First-principles data

RaRhF6 (R-3m), (11-20) surface, 7.6 Å film; hybrid DFT (HSE06); maximum local spin moment: 0.669 μ_B
Cu1 Ni2 O6 Te1 (R3), neutral V_Ni (site 2 of 2), 40-atom cell; r2SCAN+rVV10; maximum local spin moment: 1.675 μ_B
Co3In2O8 (C2/m); hybrid DFT (HSE06); maximum local spin moment: 0.291 μ_B
rhombohedral CrCl3 (R-3), sheet, 1 layer; DFT (LDA); maximum local spin moment: 2.693 μ_B; magneto-crystalline anisotropy energy per atom (positive values indicate an easy axis): 0.007 meV per atom; areal magnetocrystalline anisotropy energy density of the film (easy axis positive): 0.029 mJ/m²; atomic orbital magnetic moment (most magnetic element): -0.028 μ_B